Calculated properties

Be10ZnCdO12 (space group P1) | r2SCAN+rVV10 (remark: doubtful: it includes the strain energy of another functional's geometry) | mixing enthalpy with respect to Cm Be5ZnO6 and Cm Be5CdO6 8.079 meV/atom